HSE06 predicts that carbon on the oxygen site with added hydrogen near the interface of a-Al2O3 on a-InGaZn4O7 (0.3 Å deep in a-Al2O3, measured from interface 1) (remark: one site in one model; shallow levels aren't counted; the passivant doesn't stay bonded at the defect; a nearby site is lower; a lower state of another sort isn't counted; includes a wider rearrangement of the stack) has a stable defect charge at EF − EV = 0, with EV that of a-InGaZn4O7 of 7 e and an equilibrium defect charge in the n-type limit, EF = EC of amorphous InGaZn4O7 of -1 e.